GGA-PBEsol run on tetragonal Ir2InGa (P4/mmm), Al_{Ga}, 1 in 8 finished: DOS within ~0.4 eV of EF = 0.330 states/eV per atom
TPSS run on hexagonal Sr3PtAl3Sn2 (P-62m) finished: DOS within ~0.4 eV of EF = 0.454 states/eV per atom
HSE run on Co3Ni5 (Cmmm) finished: DOS within ~0.4 eV of EF = 0.359 states/eV per atom, degree of spin polarisation around EF = -40.03 %, largest on-site spin moment = 2.246 μB
r²SCAN run on PtPdTe3S, Ni_{Pt} in a sheet, 1 in 4 finished: DOS within ~0.4 eV of EF = 0.409 states/eV per atom
SOGGA run on monoclinic Ti6C3N2 (C2/m), O_{C} (site 1 of 2), 1 in 9 finished: DOS within ~0.4 eV of EF = 0.336 states/eV per atom
r²SCAN run on orthorhombic Zr3Ni4SiGe3 (Imm2) finished: DOS within ~0.4 eV of EF = 0.417 states/eV per atom, E_mix (ref. Zr3Ni4Ge4 and Zr3Ni4Si4, both Immm) = 13.41 meV atom⁻¹
BEEF-vdW run on HfPdGe (P63mc), As substituting for Ge, 1 in 12 finished: DOS within ~0.4 eV of EF = 0.306 states/eV per atom
LDA run on LiUN2 (I41/amd), O substituting for N, 1 in 16 finished: DOS within ~0.4 eV of EF = 1.048 states/eV per atom, degree of spin polarisation around EF = 62.03 %, net μ_spin per cell = 8.975 μB, largest on-site spin moment = 0.944 μB